First-principles data

compound, symmetry, case, method, remark, result
Ru-Al compound Ru2Al3, #139, "disorder due to antisite defects, long-range order parameter 0.00, where 1 is ordered and 0 random, atoms at rest, averaged over directions", LDA + Kubo-Greenwood on PBEsol geometries, "not checked against measurements; run without spin, though such a defect may be magnetic; the lattice partly rebuilt itself on relaxing; a cell changed shape, which a film might not allow", residual resistivity 210 μΩ cm
titanium disilicide, #70, "random distribution of interstitial nitrogen, 11.9 per 100 lattice sites, atoms at rest, averaged over directions", r2SCAN + Kubo-Greenwood on PBEsol geometries, "not checked against measurements; a cell changed shape, which a film might not allow", residual resistivity 165 μΩ cm; residual resistivity per defect concentration 14 μΩ cm per % of sites
palladium silicide, #189, "randomly distributed Pd vacancies, 12.2 per 100 lattice sites, or 18% of the Pd sites, atoms at rest, averaged over directions", LDA + Kubo-Greenwood on PBEsol geometries, "not checked against measurements; part may come from the host's own distortion; a cell changed shape, which a film might not allow", residual resistivity 58.1 μΩ cm; residual resistivity per defect concentration 4.8 μΩ cm per % of sites
rhodium silicide, #62, "random distribution of interstitial oxygen, 6.0 per 100 lattice sites, atoms at rest, averaged over directions", r2SCAN + Kubo-Greenwood on PBEsol geometries, "not checked against measurements; the host has few or slow carriers, so it may be off severalfold; many defects may have changed form on relaxing", residual resistivity 207 μΩ cm; residual resistivity per defect concentration 34 μΩ cm per % of sites
molybdenum disilicide, #139, "randomly distributed P_Si substitutional defects, 5.8 per 100 lattice sites, or 9% of the Si sites, atoms at rest, averaged over directions", r2SCAN + Kubo-Greenwood on PBEsol geometries, "not checked against measurements; over 15% unsure, as the sampled cells differ; the extrapolation to zero broadening is over 20% unsure; the cells have too few levels near the Fermi level for a sure extrapolation; the host has few or slow carriers, so it may be off severalfold", residual resistivity 47.2 μΩ cm; residual resistivity per defect concentration 8.1 μΩ cm per % of sites
dinickel silicide, #62, "random distribution of interstitial oxygen, 12.0 per 100 lattice sites, atoms at rest, averaged over directions", PBEsol + Kubo-Greenwood, "not checked against measurements; a cell changed shape, which a film might not allow; not fully relaxed", residual resistivity 189 μΩ cm; residual resistivity per defect concentration 16 μΩ cm per % of sites
vanadium disilicide, #180, "random distribution of V on the Si sublattice, 5.8 per 100 lattice sites, or 9% of the Si sites, atoms at rest, averaged over directions", r2SCAN + Kubo-Greenwood on PBEsol geometries, "not checked against measurements; the host has few or slow carriers, so it may be off severalfold", residual resistivity 169 μΩ cm; residual resistivity per defect concentration 29 μΩ cm per % of sites
Al3Sc, Pm-3m, "randomly placed interstitial O atoms, 5.8 per 100 lattice sites, atoms at rest, averaged over directions", LDA + Kubo-Greenwood on PBEsol geometries, not checked against measurements, residual resistivity 85.5 μΩ cm; residual resistivity per defect concentration 15 μΩ cm per % of sites
lithium aluminide, #227, "disorder due to antisite defects, long-range order parameter 0.00, where 1 is ordered and 0 random, atoms at rest, averaged over directions", PBEsol + Kubo-Greenwood, "not checked against measurements; a cell changed shape, which a film might not allow", residual resistivity 80.7 μΩ cm
Al3Lu (amorphous), -, "melt-quenched, atoms at rest", r2SCAN + Kubo-Greenwood on PBEsol geometries, this method missed its lab check on glasses; a learned potential made the glass, residual resistivity 110 μΩ cm
titanium nitride, #225, "randomly distributed Cl_N substitutional defects, 12.0 per 100 lattice sites, or 24% of the N sites, atoms at rest, averaged over directions", r2SCAN + Kubo-Greenwood on PBEsol geometries, not checked against measurements, residual resistivity 121 μΩ cm; residual resistivity per defect concentration 10 μΩ cm per % of sites
cobalt disilicide, #225, "randomly distributed Si_Co substitutional defects, 2.9 per 100 lattice sites, or 9% of the Co sites, atoms at rest, averaged over directions", r2SCAN + Kubo-Greenwood on PBEsol geometries, not checked against measurements, residual resistivity 23.0 μΩ cm; residual resistivity per defect concentration 7.9 μΩ cm per % of sites
LuSi (amorphous), -, "melt-quenched, atoms at rest", r2SCAN + Kubo-Greenwood on PBEsol geometries, this method missed its lab check on glasses; a learned potential made the glass, residual resistivity 271 μΩ cm
RhAl, Pm-3m, "randomly placed Rh atoms on Al sites, 6.1 per 100 lattice sites, or 12% of the Al sites, atoms at rest, averaged over directions", PBEsol + Kubo-Greenwood, not checked against measurements, residual resistivity 173 μΩ cm; residual resistivity per defect concentration 28 μΩ cm per % of sites
nickel monosilicide, #62, "random distribution of interstitial oxygen, 3.1 per 100 lattice sites, atoms at rest, averaged over directions", LDA + Kubo-Greenwood on PBEsol geometries, "not checked against measurements; a cell changed shape, which a film might not allow", residual resistivity 52.6 μΩ cm; residual resistivity per defect concentration 17 μΩ cm per % of sites
ditantalum nitride, #164, "randomly distributed Ti_Ta substitutional defects, 12.1 per 100 lattice sites, or 18% of the Ta sites, atoms at rest, averaged over directions", LDA + Kubo-Greenwood on PBEsol geometries, not checked against measurements; the extrapolation to zero broadening is over 20% unsure, residual resistivity 9.2 μΩ cm; residual resistivity per defect concentration 0.76 μΩ cm per % of sites
molybdenum, #229, "random distribution of interstitial hydrogen, 3.0 per 100 lattice sites, atoms at rest, averaged over directions", LDA + Kubo-Greenwood on PBEsol geometries, not checked against measurements, residual resistivity 2.6 μΩ cm; residual resistivity per defect concentration 0.87 μΩ cm per % of sites
nickel monoaluminide, #221, "random distribution of interstitial hydrogen, 6.1 per 100 lattice sites, atoms at rest, averaged over directions", PBEsol + Kubo-Greenwood, not checked against measurements, residual resistivity 8.0 μΩ cm; residual resistivity per defect concentration 1.3 μΩ cm per % of sites
ruthenium aluminide, #221, "disorder due to antisite defects, long-range order parameter 0.75, where 1 is ordered and 0 random, atoms at rest, averaged over directions", LDA + Kubo-Greenwood on PBEsol geometries, "not checked against measurements; run without spin, though such a defect may be magnetic", residual resistivity 157 μΩ cm
titanium monosilicide, #62, "random distribution of interstitial oxygen, 6.2 per 100 lattice sites, atoms at rest, averaged over directions", PBEsol + Kubo-Greenwood, "not checked against measurements; may be somewhat high, as the method gives the perfect crystal a resistivity too; the host has few or slow carriers, so it may be off severalfold", residual resistivity 163 μΩ cm; residual resistivity per defect concentration 26 μΩ cm per % of sites
zirconium nitride, #225, "randomly distributed N vacancies, 12.0 per 100 lattice sites, or 24% of the N sites, atoms at rest, averaged over directions", PBEsol + Kubo-Greenwood, not checked against measurements, residual resistivity 135 μΩ cm; residual resistivity per defect concentration 11 μΩ cm per % of sites
tantalum carbide, #225, "randomly distributed Ru_Ta substitutional defects, 12.0 per 100 lattice sites, or 24% of the Ta sites, atoms at rest, averaged over directions", LDA + Kubo-Greenwood on PBEsol geometries, not checked against measurements, residual resistivity 201 μΩ cm; residual resistivity per defect concentration 17 μΩ cm per % of sites
TiC (amorphous), -, "melt-quenched, atoms at rest", PBEsol + Kubo-Greenwood, the same calculation in r2SCAN missed its lab check on glasses; some light atoms bonded to each other; not fully relaxed; a learned potential made the glass, residual resistivity 231 μΩ cm
Rh, Fm-3m, "randomly placed interstitial N atoms, 12.0 per 100 lattice sites, atoms at rest, averaged over directions", LDA + Kubo-Greenwood on PBEsol geometries, not checked against measurements, residual resistivity 25.7 μΩ cm; residual resistivity per defect concentration 2.1 μΩ cm per % of sites
Al3Ir, P63/mmc, "antisite disorder, long-range order parameter 0.00, where 1 is ordered and 0 random, atoms at rest, averaged over directions", LDA + Kubo-Greenwood on PBEsol geometries, "not checked against measurements; the perfect host distorts too; the lattice partly rebuilt itself on relaxing; a cell changed shape, which a film might not allow; not fully relaxed", residual resistivity 194 μΩ cm
hafnium disilicide, #63, "disorder due to antisite defects, long-range order parameter 0.76, where 1 is ordered and 0 random, atoms at rest, averaged over directions", r2SCAN + Kubo-Greenwood on PBEsol geometries, not checked against measurements; the lattice partly rebuilt itself on relaxing, residual resistivity 175 μΩ cm
Sc-Al compound ScAl, #221, "disorder due to antisite defects, long-range order parameter 0.75, where 1 is ordered and 0 random, atoms at rest, averaged over directions", LDA + Kubo-Greenwood on PBEsol geometries, "not checked against measurements; run without spin, though such a defect may be magnetic", residual resistivity 156 μΩ cm
diplatinum silicide, #139, "randomly distributed Pt vacancies, 6.1 per 100 lattice sites, or 9% of the Pt sites, atoms at rest, averaged over directions", r2SCAN + Kubo-Greenwood on PBEsol geometries, "not checked against measurements; spin-orbit coupling, which is left out, would probably raise it; even the perfect host changes shape in PBEsol, so it may not keep this structure", residual resistivity 47.9 μΩ cm; residual resistivity per defect concentration 7.9 μΩ cm per % of sites
cobalt monosilicide, #198, "randomly distributed C_Si substitutional defects, 12.0 per 100 lattice sites, or 24% of the Si sites, atoms at rest, averaged over directions", LDA + Kubo-Greenwood on PBEsol geometries, "not checked against measurements; unreliable and perhaps mostly an artifact, as the method gives even the perfect crystal a sizable resistivity; the host has few or slow carriers, so it may be off severalfold; many defects may have changed form on relaxing; not fully relaxed", residual resistivity 402 μΩ cm; residual resistivity per defect concentration 34 μΩ cm per % of sites
Os-Al compound Os2Al3, #139, "disorder due to antisite defects, long-range order parameter 0.75, where 1 is ordered and 0 random, begun with parallel moments, atoms at rest, averaged over directions, two spin channels in parallel", LDA + Kubo-Greenwood on PBEsol geometries, "not checked against measurements; spin mixing could raise it; the true value may be far higher, owing to localization; spin-orbit coupling, which is left out, would probably raise it", residual resistivity 339 μΩ cm
W5Si3 (amorphous), -, "melt-quenched, atoms at rest", r2SCAN + Kubo-Greenwood on PBEsol geometries, this method missed its lab check on glasses; a learned potential made the glass, residual resistivity 172 μΩ cm
Al-Ca compound Al2Ca, #227, "randomly distributed Ca_Al substitutional defects, 5.9 per 100 lattice sites, or 9% of the Al sites, atoms at rest, averaged over directions", LDA + Kubo-Greenwood on PBEsol geometries, not checked against measurements, residual resistivity 70.3 μΩ cm; residual resistivity per defect concentration 12 μΩ cm per % of sites